DFT results

According to TASK, an O vacancy with added H near the interface of SiO2 on Si0.75Ge0.25(001) strained to Si (5.6 Å into the amorphous SiO2 from interface 1) (remark: one site in one model; shallow levels aren't counted) has a lowest-energy charge state with the Fermi level at the Si$_{0.75}$Ge$_{0.25}$ valence band edge of 1 e and a stable defect charge state at E$_{F}$ = E$_{C}$ of Si$_{0.75}$Ge$_{0.25}$ of 0.00 e.